Q: What does HISS give for N-vacancy defect near the interface between Si₃N₄ and Si(001) (site in the amorphous Si₃N₄ film, 1.6 Å off interface 2, CN = 3 (Si)) (remark: one site in one model; the same calculation in HSE06 missed its lab check)?
A: The disproportionation energy U_eff for 2 D^q → D^(q+1) + D^(q−1), q = 0 is -0.17 eV.

Task: estimate the r2SCAN result for a Si vacancy near the interface of SiO2 on 4H-SiC(11-20) (3.8 Å into the 4H-SiC from interface 2, at a site bonded to 4 C) (remark: one site in one model; the same calculation in HSE06 missed its lab check).
Answer: disproportionation energy U_eff for 2 D^q → D^(q+1) + D^(q−1), q = -2 0.54 eV and disproportionation energy U_eff for 2 D^q → D^(q+1) + D^(q−1), q = -3 0.52 eV

Task: estimate the HISS result for O interstitial in amorphous In-Ga-O (In:Ga = 1:5) (at a site where it rests at charge 0 as a peroxide ion, with O bonded to Ga at 1.88 Å, Ga at 1.96 Å, and O bonded to Ga at 1.87 Å) (remark: a learned potential made the glass; not checked against measurements, and a related check on crystals missed; a single hole may be bound too weakly; one site in one model).
Answer: effective correlation energy U -0.94 eV

Q: What does HSE06 (relaxed in HSE06) give for O interstitial in amorphous InGaZnO₄ (at a site where it rests at charge 0 as a peroxide ion, with O bonded to Ga at 1.85 Å, In at 2.28 Å, In at 2.29 Å, and O bonded to Zn at 1.96 Å, In at 2.22 Å) (remark: a learned potential made the glass; not checked against measurements, and a related check on crystals missed; one site in one model)?
A: The effective correlation energy U is -0.79 eV.